MnCu (space group P4/nmm) / r²SCAN+rVV10 / magnetic moment: 0.00 μ_B/atom
Ca1 Mg1 Sn1 (space group F-43m) / r²SCAN / mass density: 3.35 g/cm^3 / cohesion energy: 2.91 eV per atom
Bi1 Cl1 Pt1 Te1 (space group Pca2₁) / HSE06 / computed E_g: 0.80 eV
Al1 Ca3 Cu3 Zn1 (space group Cmc2₁) / r²SCAN / V/N: 20.8 Å^3/atom